Simulation summary

## O vacancy near the amorphous Al2O3/amorphous InGa3Zn2O8 interface, 4.0 Å into the amorphous InGa3Zn2O8 from interface 1, at a site bonded to 2 Ga + 1 In
HISS results
remark: one site in one model; a metastable level in HSE06; the same calculation in HSE06 missed its lab check
transition level above valence band of amorphous InGa3Zn2O8 (+1/0): 2.69 eV

## an O vacancy near the interface of amorphous HfO2 on amorphous InGa3Zn2O8, 2.5 Å into the amorphous InGa3Zn2O8 from interface 1
HISS results
remark: one site in one model; a metastable level in HSE06; the glass itself may hold the carrier; the same calculation in HSE06 missed its lab check
transition level above valence band of amorphous InGa3Zn2O8 (+1/0): 2.89 eV